DFT results

Compound	Space group	System	Functional	Remark	Result
AgAu₂In	No. 216	-	WC	-	N(E) within ~0.2 eV of E_F 0.271 states/eV per atom; ⟨v_F⟩ 13.17 10⁵ m/s
Au₄N₃Br₃	No. 5	-	PBE	doubtful	N(E) within ~0.2 eV of E_F 0.194 states/eV per atom
Ni3Au3Sn2	Pm	on the lattice of Ni3Cu3Sn2	PBEsol	-	N(E) within ~0.2 eV of E_F 0.488 states/eV per atom
Sc₆BiSb	No. 187	-	PBE	-	N(E) within ~0.2 eV of E_F 1.389 states/eV per atom
NbSSe	No. 164	-	PBE+D3(BJ)	-	N(E) within ~0.2 eV of E_F 0.884 states/eV per atom
AgIn	No. 164	+2% biaxial strain in the (0001) plane	r2SCAN+SOC	doubtful: the k-mesh, or the interpolation on it, may be too coarse	N(E) within ~0.2 eV of E_F 0.342 states/eV per atom; ⟨v_F⟩ 9.922 10⁵ m/s
Na₆CO	No. 187	-	r²SCAN	-	N(E) within ~0.2 eV of E_F 0.290 states/eV per atom
dyscrasite (Ag₃Sb)	No. 25	-1% biaxial strain in the (100) plane	r²SCAN	-	N(E) within ~0.2 eV of E_F 0.269 states/eV per atom; ⟨v_F⟩ 9.300 10⁵ m/s; E_strained − E_unstrained 1.074 meV per atom; direction-averaged in-plane stress σ_ip (positive for tension) -0.767 GPa
SmMn₂Si₂	No. 139	-3% biaxial strain in the (001) plane	r²SCAN	-	N(E) within ~0.2 eV of E_F 1.286 states/eV per atom; spin polarisation near the Fermi level 45.79 %; maximum site-projected spin moment 5.328 μ_B
MoReSe4	Cm	-	LDA	-	N(E) within ~0.2 eV of E_F 0.411 states/eV per atom
MoReS₂Se₂	No. 187	-0.75% uniaxial strain along [11-20]	rev-vdW-DF2	-	N(E) within ~0.2 eV of E_F 0.372 states/eV per atom
VIrSi₂	No. 26	-3% biaxial strain in the (001) plane, other dimensions held	rev-vdW-DF2	-	N(E) within ~0.2 eV of E_F 0.482 states/eV per atom
ordered Ta₀.₅Nb₀.₅N	No. 187	+3% biaxial strain in the (11-20) plane	PBE	-	N(E) within ~0.2 eV of E_F 0.185 states/eV per atom; ⟨v_F⟩ 3.955 10⁵ m/s; E_strained − E_unstrained 37.45 meV per atom; direction-averaged in-plane stress σ_ip (positive for tension) 18.03 GPa
NiO	-	ultrathin sheet, -1% biaxial strain in its plane	PBE	-	N(E) within ~0.2 eV of E_F 0.711 states/eV per atom; spin polarisation near the Fermi level -41.19 %; maximum site-projected spin moment 0.838 μ_B; E_strained − E_unstrained 5.102 meV per atom; mean in-plane 2D stress (positive = tensile) -2.144 N/m
SMoO₆	No. 123	at 5 GPa	PBE+U	-	N(E) within ~0.2 eV of E_F 0.385 states/eV per atom
HfTiSiGe	No. 25	at 4 GPa	SCAN	-	N(E) within ~0.2 eV of E_F 0.466 states/eV per atom
CuInAl	No. 216	on the lattice of AuInAl	PBE	-	N(E) within ~0.2 eV of E_F 0.383 states/eV per atom; ⟨v_F⟩ 11.38 10⁵ m/s
MnCo₄Ni₃	No. 115	+0.8% biaxial strain in the (100) plane	PBEsol	-	N(E) within ~0.2 eV of E_F 1.178 states/eV per atom; spin polarisation near the Fermi level -32.08 %; maximum site-projected spin moment 2.719 μ_B; E_strained − E_unstrained 0.922 meV per atom; direction-averaged in-plane stress σ_ip (positive for tension) 1.876 GPa
InF	No. 221	-	WC	-	N(E) within ~0.2 eV of E_F 0.049 states/eV per atom
TaMoS4	P-6m2	-3.6% biaxial strain in the (0001) plane	optB88-vdW	-	N(E) within ~0.2 eV of E_F 0.390 states/eV per atom
B2 YAu	-	-	r²SCAN	-	N(E) within ~0.2 eV of E_F 0.531 states/eV per atom; ⟨v_F⟩ 6.775 10⁵ m/s
TaSi₂	No. 191	-	PBE	doubtful	N(E) within ~0.2 eV of E_F 0.394 states/eV per atom; ⟨v_F⟩ 9.091 10⁵ m/s
FePtNi₂	No. 187	+2.4% uniaxial strain along [1-100], other dimensions held	PBE	-	N(E) within ~0.2 eV of E_F 1.131 states/eV per atom; ⟨v_F⟩ 2.797 10⁵ m/s; spin polarisation near the Fermi level -67.34 %; maximum site-projected spin moment 2.755 μ_B; E_strained − E_unstrained 6.746 meV per atom; axial stress under uniaxial loading (tensile positive) 7.562 GPa
MoGeSi	No. 107	+2% biaxial strain in the (001) plane	LDA (VWN)	doubtful	N(E) within ~0.2 eV of E_F 0.119 states/eV per atom